Within r2SCAN+rVV10, C12H16CoN2O6 (C2/c, No. 15) is found to have a mean Bader basin volume (N) of 13.0 Å³, a mean Bader basin volume (H) of 4.9 Å³, a mean Bader basin volume (Co) of 9.1 Å³, a mean Bader basin volume (C) of 10.1 Å³ and a mean Bader basin volume (O) of 16.1 Å³.

Within r2SCAN, Sr2Pd4GeSi3 (P-4m2) is found to have a mean Bader basin volume (Sr) of 17.4 Å³, a mean Bader basin volume (Pd) of 21.2 Å³, a mean Bader basin volume (Ge) of 17.8 Å³ and a mean Bader basin volume (Si) of 16.9 Å³.